First-principles data

[PBE] ZrSi2O6 (No. 21), under biaxial strain of +4.5% in the (010) plane: distance from oxygen to the furthest atom in its first coordination sphere = 1.659 Å, strain along the (010) plane normal = -5.467 %
[PBEsol] NdOBr (Cmme), -0.75% uniaxial strain along [100]: distance from oxygen to the furthest atom in its first coordination sphere = 2.307 Å, average transverse strain = 0.501 %
[rev-vdW-DF2] SnO (No. 36), at 2 GPa: distance from oxygen to the furthest atom in its first coordination sphere = 2.419 Å, volume change = -6.609 %
[PBE] Na2PtO3 (No. 70): distance from oxygen to the furthest atom in its first coordination sphere = 2.425 Å
[PBE] BaSrRu2O6 (Amm2), +1.5% uniaxial strain along [100]: distance from oxygen to the furthest atom in its first coordination sphere = 2.067 Å, average transverse strain = -0.480 %
[PBE] Ta2O5 (No. 25), under uniaxial strain of -1.6% in the [010] direction: distance from oxygen to the furthest atom in its first coordination sphere = 2.156 Å, average transverse strain = 0.318 %
[PBEsol] GaAlO3 (No. 8), under biaxial strain of +0.75% in the (001) plane: distance from oxygen to the furthest atom in its first coordination sphere = 2.059 Å, strain along the (001) plane normal = -0.434 %
[PBE] GeSiO4 (Cmmm), -0.5% biaxial strain in the (100) plane: distance from oxygen to the furthest atom in its first coordination sphere = 1.944 Å, strain along the (100) plane normal = 0.178 %
[PBEsol] Cd3TeO6 (P21/c), -1% biaxial strain in the (001) plane: distance from oxygen to the furthest atom in its first coordination sphere = 1.966 Å, strain along the (001) plane normal = 1.415 %
[PBEsol] MnO2 (No. 58), under uniaxial strain of +1% in the [001] direction: distance from oxygen to the furthest atom in its first coordination sphere = 1.876 Å, average transverse strain = -0.331 %
[PBE] TiSi2O6 (No. 5), under biaxial strain of -3% in the (001) plane: distance from oxygen to the furthest atom in its first coordination sphere = 1.811 Å, strain along the (001) plane normal = 0.515 %
[PBEsol] BiSbO4 (P21/c), -4.5% biaxial strain in the (001) plane: distance from oxygen to the furthest atom in its first coordination sphere = 2.057 Å, strain along the (001) plane normal = 5.754 %
[PBE] WO3 (No. 63): distance from oxygen to the furthest atom in its first coordination sphere = 1.911 Å
[PBEsol] orthorhombic CrVO4, under biaxial strain of +2.4% in the (010) plane (remark: not the ground state): distance from oxygen to the furthest atom in its first coordination sphere = 2.010 Å, strain along the (010) plane normal = -2.442 %
[r2SCAN] bilayer iridate Sr3Ir2O7 (No. 68), under uniaxial strain of +2% in the [100] direction: distance from oxygen to the furthest atom in its first coordination sphere = 2.027 Å, average transverse strain = -0.688 %
[PBE] Mg3CdZn2O6 (No. 8), under biaxial strain of +1% in the (001) plane: distance from oxygen to the furthest atom in its first coordination sphere = 2.218 Å, strain along the (001) plane normal = -1.101 %
[PBEsol] PbPdCo2O4 (No. 10), under uniaxial strain of -1.5% in the [010] direction: distance from oxygen to the furthest atom in its first coordination sphere = 2.180 Å, average transverse strain = 0.390 %
[PBE] WVO4 (No. 65), under biaxial strain of -1% in the (010) plane: distance from oxygen to the furthest atom in its first coordination sphere = 2.025 Å, strain along the (010) plane normal = 0.371 %
[PBEsol] YVO3 (No. 74): distance from oxygen to the furthest atom in its first coordination sphere = 2.199 Å
[PBEsol] Li2TaNbO6 (No. 5), under uniaxial strain of +0.5% in the [001] direction: distance from oxygen to the furthest atom in its first coordination sphere = 2.094 Å, average transverse strain = 0.013 %
[PBE] Sc3AlO6 (Cm), -0.8% uniaxial strain along [010]: distance from oxygen to the furthest atom in its first coordination sphere = 2.389 Å, average transverse strain = 0.166 %
[PBE] Cs2PbO3 (No. 36), under uniaxial strain of -1% in the [001] direction: distance from oxygen to the furthest atom in its first coordination sphere = 2.220 Å, average transverse strain = 0.239 %
[PBE] Sr4AgCuO8 (No. 12), under biaxial strain of -4.5% in the (001) plane: distance from oxygen to the furthest atom in its first coordination sphere = 2.100 Å, strain along the (001) plane normal = 3.310 %
[r2SCAN] SiO2 (C2221), -2% biaxial strain in the (001) plane: distance from oxygen to the furthest atom in its first coordination sphere = 1.615 Å
[PBEsol] beta-Ga2O3 (C2/m), +3% uniaxial strain along [010]: distance from oxygen to the furthest atom in its first coordination sphere = 2.119 Å, average transverse strain = -0.821 %
[PBEsol] sillimanite (Al2SiO5) (No. 62), under biaxial strain of -3% in the (100) plane: distance from oxygen to the furthest atom in its first coordination sphere = 1.966 Å, strain along the (100) plane normal = 3.188 %
[r2SCAN] Sr2HfTiO6 (No. 38), under biaxial strain of +0.75% in the (001) plane: distance from oxygen to the furthest atom in its first coordination sphere = 2.083 Å, strain along the (001) plane normal = -0.527 %
[PBE] karrooite (MgTi2O5) (No. 63): distance from oxygen to the furthest atom in its first coordination sphere = 2.065 Å
[PBEsol] GeSi3O8 (No. 12), under biaxial strain of -0.5% in the (001) plane: distance from oxygen to the furthest atom in its first coordination sphere = 1.901 Å, strain along the (001) plane normal = 0.506 %
[r2SCAN] Nb3VO8 (No. 65), under uniaxial strain of -3% in the [010] direction (remark: not the ground state): distance from oxygen to the furthest atom in its first coordination sphere = 2.083 Å, average transverse strain = 0.645 %
[PBE] Hf2SnSiO8 (No. 35), under biaxial strain of +0.75% in the (010) plane: distance from oxygen to the furthest atom in its first coordination sphere = 2.116 Å, strain along the (010) plane normal = -0.331 %
[PBEsol] CuGaO2 (Cmc21), at 7.5 GPa: distance from oxygen to the furthest atom in its first coordination sphere = 2.056 Å, volume change = -4.973 %